Q: What does r2SCAN on HSE06 geometries give for a substitutional Ag impurity at the Si site in β-Si3N4 (charge +1, spin 2, about Cs symmetry, nucleus: Si with 4 N at 1.69 to 1.74 Å, 3.6 Å from the atom with the most spin, mean of 2 alike) (remark: the ground state is unsure)?
A: The Voronoi spin population of the atom is 0.006 electrons.

Q: What does HSE06 hybrid DFT give for a substitutional Hg impurity at the Ga site in β-Ga2O3 [C2/m] (charge 0, spin 1/2, on the Ga site with 6 O at a mean 2.00 Å, about C1 symmetry, nucleus: Hg with 6 O at 2.10 to 2.40 Å, part of the defect and with the most spin)?
A: The Voronoi spin population of the atom is 0.259 electrons, the PAW-sphere s spin population of the atom is -0.029 electrons, the l = 1 component of the spin population in the atom's PAW sphere is -0.019 electrons and the d-orbital spin population in the atom's PAW sphere is 0.290 electrons.

Task: estimate the HSE06 hybrid DFT result for a substitutional Rh impurity at the Hf site in hafnium zirconium oxide HfZrO4 [Pc] (polar orthorhombic phase, Hf and Zr in alternate (001) planes, charge +1, spin 1, about C1 symmetry, nucleus: Zr with 7 O at 2.03 to 2.33 Å, 3.4 Å from the atom with the most spin).
Answer: Voronoi spin population of the atom 0.001 electrons, PAW-sphere s spin population of the atom 0.001 electrons and l = 1 component of the spin population in the atom's PAW sphere 0.001 electrons

Task: estimate the PBEsol on HSE06 geometries result for N on O's site next to Y on Zr's site in monoclinic ZrO2 [P21/c] (charge +3, spin 1/2, on the O site with 3 Zr at a mean 2.09 Å, about C1 symmetry, nucleus: Y with 6 O at 2.16 to 2.35 Å, part of the defect, 3.63 Å from the atom with the most spin).
Answer: Voronoi spin population of the atom 0.002 electrons

Q: What does r2SCAN on HSE06 geometries give for a substitutional Re impurity at the Si site in 4H-SiC (4H polytype, charge +2, spin 1/2, on the quasi-cubic site of Si, about C1 symmetry, nucleus: Si with 4 C at 1.86 to 1.92 Å, 3.11 Å from the atom with the most spin, mean of 3 alike)?
A: The Voronoi spin population of the atom is 0.024 electrons.

Task: estimate the r2SCAN on HSE06 geometries result for Ga on Si's site next to interstitial Ni in diamond cubic Si [Fd-3m] (charge 0, spin 1/2, about Cs symmetry, nucleus: Si with 1 Ni at 2.31 Å and 4 Si at 2.35 to 2.46 Å, 2.31 Å from the atom with the most spin).
Answer: Voronoi spin population of the atom 0.067 electrons

Q: What does r2SCAN on HSE06 geometries give for In on Hf's site next to La on Hf's site in monoclinic HfO2 [P21/c] (charge -1, spin 1/2, about C1 symmetry, nucleus: Hf with 7 O at 2.01 to 2.34 Å, 2.17 Å from the atom with the most spin) (remark: this charge is never the stable one)?
A: The Voronoi spin population of the atom is -0.015 electrons.

Task: estimate the DD-PBE0 on HSE06 geometries result for Pd on Ti's site in rutile TiO2 [P42/mnm] (charge -1, spin 1/2, about D2h symmetry, nucleus: Pd with 6 O at 2.02 to 2.11 Å, part of the defect and with the most spin).
Answer: Voronoi spin population of the atom 0.585 electrons

Q: What does r2SCAN on HSE06 geometries give for a substitutional Sc impurity at the Sn site in rutile SnO2 (charge 0, spin 1/2, about Cs symmetry, nucleus: Sn with 6 O at 2.01 to 2.18 Å, 2.18 Å from the atom with the most spin)?
A: The Voronoi spin population of the atom is -0.007 electrons.

Q: What does r2SCAN on HSE06 geometries give for the Si–vacancy pair in cubic C [Fd-3m] (charge +1, spin 1/2, about C2h symmetry, nucleus: C with 4 C at 1.53 to 1.54 Å, 2.46 Å from the atom with the most spin, mean of 4 alike)?
A: The Voronoi spin population of the atom is 0.018 electrons.

Task: estimate the r2SCAN on HSE06 geometries result for a defect pair of a substitutional C impurity at the Si site and interstitial Na in quartz (SiO2) [P3221] (charge 0, spin 1/2, about C1 symmetry, nucleus: C with 3 O at 1.32 to 1.38 Å, part of the defect and with the most spin).
Answer: Voronoi spin population of the atom 0.678 electrons

Task: estimate the PBEsol on HSE06 geometries result for a defect pair of a substitutional Al impurity at the Si site and a substitutional F impurity at the O site in tetragonal Hf1 O4 Si1 [I41/amd] (charge -1, spin 1/2, about Cs symmetry, nucleus: F with 1 Al at 1.74 Å and 2 Hf at 2.23 to 2.35 Å, part of the defect, 2.23 Å from the atom with the most spin) (remark: this charge is never the stable one).
Answer: Voronoi spin population of the atom 0.031 electrons